{"compound": "CeSc2WO8", "space_group": "#65", "method": "r²SCAN", "formation energy [eV atom⁻¹]": -3.3}
{"compound": "ScAgGe", "space_group": "#187", "method": "r²SCAN", "bare plasma frequency ωpl [eV]": 1.56, "Fermi velocity vF (rms) [×10⁵ m/s]": 3.38, "ρλ [×10⁻¹⁶ Ω m²]": 83.3, "smallest intraband plasma frequency [eV]": 0.99, "max. plasma freq. [eV]": 1.77, "ρλ along the most favorable axis [×10⁻¹⁶ Ω m²]": 68.5}